Ti2GaN in R3m, (11-20) surface, 8.9 Å film
functional: PET-OMat-S (machine-learned potential)
surface energy: 2.03 J/m²

MgCdTe2 in P4/mmm
functional: DFT-r2SCAN
ρ: 5.947 g/cm3
average nearest-neighbor distance: 3.012 Å
average nearest-neighbor distance around Cd (CN = 6): 3.013 Å
average nearest-neighbor distance around Mg (CN = 6): 3.013 Å

CuBO2 in I-42d, In substituting for B, 1 in 10
functional: DFT-PBEsol
energy of substitution: 3.33 eV

Ga3Al3P4Sb2 in No. 8
functional: DFT-HSE06
calculated maximum gap around the Fermi energy: 1.450 eV
calculated energy gap between occupied and unoccupied states: 1.450 eV

cubic FeZrF6, O-on-F substitution, 16.7% O
functional: OFR2
DOS near E_F (about ±0.4 eV): 0.034 states/eV per atom
spin polarization near E_F: -34.40 %
cell spin magnetic moment: 5 Bohr magnetons
max. atomic spin moment m_s: 4.103 Bohr magnetons

CdHg4Se2Te3 in No. 22, Bi-on-Te substitution (next to 4 Hg), 1 in 9
functional: DFT-HSE06
remark: doubtful: it includes the strain energy of another functional's geometry
energy of substitution: 1.66 eV

TaNbWMo3 in No. 11
functional: SevenNet-l3i5 (machine-learned potential)
E_f: -0.11 eV/atom

FeCo5Pd in No. 160, (11-20) facet, 3.8 Å film
functional: DFT-PBEsol
E_vac − E_F: 4.50 eV

Ga6PAs3Sb2 in C222, neutral O interstitial, 24-atom cell
functional: DFT-r2SCAN
maximum atomic displacement in the host lattice: 0.559 Å

Y2TeS in No. 194, N-on-S substitution, 1 in 8
functional: DFT-HSE06
DOS near E_F (about ±0.4 eV): 0.241 states/eV per atom

In2Ga3As3Sb2 in No. 8, (010) facet, 4.2 Å film
functional: DFT-r2SCAN
average nearest-neighbor distance: 2.490 Å
slab thickness d between the centres of the outermost atoms: 3.125 Å
smallest interatomic separation: 2.389 Å

AuNi3Sn3 in No. 8, (010) facet, 4.0 Å film
functional: DFT-PBEsol
DOS near E_F (about ±0.2 eV): 0.966 states/eV per atom